Simulation summary

KCrAs₂S₇ [#5], under biaxial strain of +1.6% in the (001) plane
functional: DFT-PBEsol
maximum distance from S to its first-shell neighbors: 2.397 Å
out-of-plane strain ε_⊥ for the (001) orientation: -0.978 %

CuTaS₃ [#62], under biaxial strain of -1.2% in the (001) plane
functional: DFT-PBEsol
maximum distance from S to its first-shell neighbors: 2.678 Å
out-of-plane strain ε_⊥ for the (001) orientation: 1.075 %

NbWS₄ [#8], under biaxial strain of +2.4% in the (100) plane
functional: PBE+D3(BJ)
maximum distance from S to its first-shell neighbors: 2.490 Å
out-of-plane strain ε_⊥ for the (100) orientation: -0.790 %

Mo₄SSeTe₆ [#6], uniaxial strain ∥ [010]: -0.75%
functional: rev-vdW-DF2
maximum distance from S to its first-shell neighbors: 2.436 Å
⟨ε_⊥⟩: 0.159 %